{"compound": "zinc-blende GaAs", "space_group": "F-43m", "system": "Si on Ga's site next to interstitial H, charge 0, atom: As with 1 Si at 2.39 Å and 3 Ga at 2.46 to 2.47 Å, 2.4 Å from the defect", "method": "r2SCAN", "Bader charge of As (ground state) [e]": -0.76, "change in the Bader charge of As (from the perfect crystal) [e]": -0.09}